Compound; Symmetry; Case; Method; Remark; Result
hydroxylated wurtzite ZnO(0001), with 5.6 bridging OH per nm²; -; "O atom (bonded to C, and to Zn of the surface; accepting an H bond from O) of intact adsorbed CO, coverage 0.92 per nm²"; HSE06 ΔSCF on r2SCAN+rVV10 geometries; "not checked against measurements; the slab has an unscreened polarization field; a bond of the surface opens"; chemical shift ΔEb of the oxygen 1s binding energy relative to oxygen bonded to carbon in CO vapour -8.46 eV
zinc-blende indium(III) phosphide; F-43m; P antisite on the In site adjacent to a P antisite on the In site (P_{In}–P_{In}), charge +1, spin 1/2, about C1 symmetry, nucleus: P with 4 In at 2.56 to 2.59 Å, 4.21 Å from the atom with the most spin; r2SCAN on HSE06 geometries; "this charge is never the stable one; the isotropic part lacks core polarization"; "isotropic component of the phosphorus-31 hyperfine tensor 101 MHz; anisotropic part of the ³¹P hyperfine tensor, (A∥ − a_iso)/2 7.80 MHz"
a-InGaZnO (In:Ga:Zn = 1:4:1); -; "O atom (bonded to 1 In and 2 Ga; 2.59 Å from the defect) at interstitial H (charge -1; as a hydroxyl; nearest metals Ga at 2.2 Å, Ga at 2.7 Å, Ga at 2.7 Å, Ga at 2.8 Å and In at 3.0 Å)"; LAK on r2SCAN geometries; "such values missed their lab check; a learned potential made the glass; metals trap two of the electrons, and in HSE06 such forms are almost never as stable as charge +1; includes a lasting rearrangement of the glass"; ¹⁷O QCC (C_Q) 6.10 MHz
hydroxylated α-Al2O3(0001) (15.3 bridging OH/nm²); -; "C atom (in C4H10AlO2; bonded to H, O and 2 C) of the adsorbed product of the step O-AlMe(OiPr)* + H2O2 → O-Al(OMe)(OiPr)* + H2O (earlier: AlMe2(OiPr) monomer binds at O-H and loses Me as CH4), 0.73 nm⁻² coverage"; r2SCAN ΔSCF on r2SCAN+rVV10 geometries; "its lab check passed, but had no case like this; the product may have lower forms"; C 1s binding energy (referenced to the vacuum level of the adsorbate-free surface, calibrated to one measured line) 290.09 eV